r2SCAN+rVV10//rev-vdW-DF2 predicts that the elementary step HCOOH* → COOH* + H* on EtCp-covered Ru(10-15) (1.8 EtCp nm⁻²) (1.69 nm² cell) (remark: the same calculation in rev-vdW-DF2 missed its lab check on clean surfaces' barriers; the clean surface was searched harder than the layer; the saddle is mainly another motion than the bond's breaking; the clean surface's cell may differ in width; the clean surface's value is doubtful) has a TS energy shift, covered minus clean surface, gas-referenced of -0.04 eV.

r2SCAN+rVV10//rev-vdW-DF2 gives the reaction Rh(acac)(cod)* → Rh(cyclo[CH2CH2CHCHCH2CHCHCH])(acac)* + H* on Rh(211) precovered with 5.6 CH3 per nm² (1.78 nm² cell, acac: acetylacetonate, cod: 1,5-cyclooctadiene) (remark: the same calculation in rev-vdW-DF2 missed its lab check on clean surfaces' barriers; the clean surface was searched harder than the layer; the slab's lower magnetic state isn't used; it binds differently on the clean surface) a TS energy shift, covered minus clean surface, gas-referenced of 3.32 eV.

RPBE//rev-vdW-DF2 gives the reaction Cu(dmap)2* → Cu(dmap)* + dmap* on Al-terminated θ-CuAl2(001) precovered with 16.4 H per nm² (1.83 nm² cell, dmap: 1-dimethylamino-2-propoxide) (remark: the surface itself rearranges; the layer rearranges into a higher form than its reference, and a lower one may exist; may include a further rebuilding of the surface; the clean surface's value is doubtful; it binds differently on the clean surface; the top lies below the separated reactants or products) a TS energy shift, covered minus clean surface, gas-referenced of 1.74 eV.

r2SCAN+rVV10//rev-vdW-DF2 predicts that SiH3N(CH3)2* dissociation to N(CH3)2* and SiH3* on the Si-terminated CoSi2(111) surface at a precoverage of 5.4 Co nm⁻² (1.12 nm² cell) (remark: the same calculation in rev-vdW-DF2 missed its lab check on clean surfaces' barriers; may include the slab's own magnetism; it binds differently on the clean surface; the clean surface's value is doubtful) has a TS energy shift, covered minus clean surface, gas-referenced of -1.15 eV.

RPBE//rev-vdW-DF2 gives the elementary step IrF6* → IrF5* + F* on F-covered Ir(211) with 11.0 preadsorbed F atoms per nm² (1.09 nm² cell) (remark: the barrier may be too high, as the path starts above the reactants' lowest state; the layer rearranges into a higher form than its reference, and a lower one may exist; a lower path, on which other bonds change too, may exist; it binds differently on the clean surface) a TS energy shift, covered minus clean surface, gas-referenced of 4.00 eV.

r2SCAN+rVV10//rev-vdW-DF2 gives the reaction MoO2Cl2* → MoO2Cl* + Cl* on Si-terminated Mo3Si(110) precovered with 17.7 Mo per nm² (1.35 nm² cell) (remark: the same calculation in rev-vdW-DF2 missed its lab check on clean surfaces' barriers; the clean surface's value is doubtful) a TS energy shift, covered minus clean surface, gas-referenced of -5.16 eV.

r2SCAN+rVV10//rev-vdW-DF2 gives the reaction Mo((CH3)3CN)2(N(CH3)2)2* → Mo((CH3)3CN)2(CH3NCH2)(N(CH3)2)* + H* on Mo(321) precovered with 7.8 O per nm² (1.67 nm² cell) (remark: the same calculation in rev-vdW-DF2 missed its lab check on clean surfaces' barriers; the layer rearranges into a higher form than its reference, and a lower one may exist; the clean surface's value is doubtful) a TS energy shift, covered minus clean surface, gas-referenced of 2.43 eV.

RPBE//rev-vdW-DF2 gives the reaction CH3* → CH2* + H* on Si-terminated C54-TiSi2(111) precovered with 10.3 CH3 per nm² (1.36 nm² cell) (remark: the layer has a lower arrangement that the search missed; the surface itself rearranges; counts from the reactant's rearranged layer; may include a further rebuilding of the surface) a TS energy shift, covered minus clean surface, gas-referenced of 1.28 eV.

RPBE//rev-vdW-DF2 gives the reaction SiH3Cl* → SiH3* + Cl* on Si-terminated MnP-type RhSi(011) (axes b < a < c) precovered with 4.4 PF3 per nm² (1.58 nm² cell) (remark: it binds differently on the clean surface; the clean surface's value is doubtful) a TS energy shift, covered minus clean surface, gas-referenced of 2.39 eV.

optB88-vdW//rev-vdW-DF2 gives the reaction Si3H8* → SiH3SiH2* + SiH3* on Si-terminated NiSi2(111) precovered with 15.6 Ni per nm² (1.15 nm² cell) (remark: the same calculation in rev-vdW-DF2 missed its lab check on clean surfaces' barriers; the barrier may be far too high, as the path may not begin at the reactant's lowest pose; the saddle is mainly another motion than the bond's breaking; it binds differently on the clean surface) a TS energy shift, covered minus clean surface, gas-referenced of -2.40 eV.

optB88-vdW//rev-vdW-DF2 predicts that the reaction AlH(CH3)2* → AlH(CH3)* + CH3* on Al-terminated RuAl(100) precovered with 22.3 Ru per nm² (1.07 nm² cell) (remark: the same calculation in rev-vdW-DF2 missed its lab check on clean surfaces' barriers; the layer has a lower arrangement that the search missed; the program warned about an electronic state; the layer is metastable; further bonds break past the saddle) has a TS energy shift, covered minus clean surface, gas-referenced of -2.65 eV.

RPBE//rev-vdW-DF2 gives the reaction Ni(acac)2* → Ni(CH3C(O)CHC(CH2)O)(acac)* + H* on Ni/Si-terminated NiSi(111) precovered with 3.9 I per nm² (1.54 nm² cell, acac: acetylacetonate) (remark: it binds differently on the clean surface) a TS energy shift, covered minus clean surface, gas-referenced of 2.47 eV.